Crystal, Symmetry, Case, Functional, Remark, Lattice thermal conductivity κ_L at 200 K [W/m-K], Lattice thermal conductivity κ_L at 400 K [W/m-K], Lattice thermal conductivity κ_L at 600 K [W/m-K]
α-Ga2O3, No. 167, "Cl dopant on an O site, defect charge +1, conc. 1E20 cm-3, w/o free-carrier scattering, directional avg.", PBEsol (partly with r²SCAN force constants) + T-matrix and Boltzmann transport, the same calculation in r2SCAN missed its lab check on dopants that give free carriers; the defect's scattering is probably a little low, 22.4, 10.2, 6.78
zinc-blende GaSb, F-43m, "Co on Ga's site, charge -1, 3 unpaired electrons, no free-carrier scattering, 1e20 defects/cm³", r²SCAN + T-matrix and Boltzmann transport, this method missed its lab check on dopants that give free carriers; the defect's scattering is probably a little low; leaves out scattering by the defect's spin or reorientation, 43.7, 21.8, 13.9
ZnTe, No. 216, "tellurium monovacancy (V_Te), charge state +2, free-carrier scattering neglected, defect concentration 1 × 10²⁰ cm⁻³", r²SCAN + T-matrix and Boltzmann transport, this method missed its lab check on dopants that give free carriers; the defect's scattering is probably a little low; a lower structure may have been missed; this charge state may not be the stable one, 8.27, 5.45, 4.11
4H-SiC, -, "interstitial Zn, 4H polytype, neutral charge state, defect concentration 1 × 10²⁰ cm⁻³, directionally averaged", HSE06 (partly with r²SCAN force constants) + T-matrix and Boltzmann transport, "the same calculation in r2SCAN missed its lab check; from a small supercell, whose images affect the defect strongly", 247, 125, 90.1
zinc-blende GeSi, F-43m, "W on Si's site, ordered model, charge -1, 1 unpaired electron, no free-carrier scattering, 1e20 defects/cm³", HSE06 (partly with r²SCAN force constants) + T-matrix and Boltzmann transport, "the same calculation in r2SCAN missed its lab check on dopants that give free carriers; leaves out scattering by the defect's spin or reorientation; from a small supercell, whose images affect the defect strongly; the real, disordered material conducts heat much less well; the force constants are rough", 46.9, 29.3, 22.7
GaInZnO4, No. 160, "Ag dopant on an In site, 1 × 10²⁰ neutral defects per cm³, each with 2 unpaired electrons, ordered configuration, averaged over crystal directions", HSE06 (partly with r²SCAN force constants) + T-matrix and Boltzmann transport, "the same calculation in r2SCAN missed its lab check; leaves out scattering by the defect's spin or reorientation; the change in the bonds probably reaches beyond the atoms calculated; the real, disordered material conducts heat much less well", 39.7, 16.5, 10.4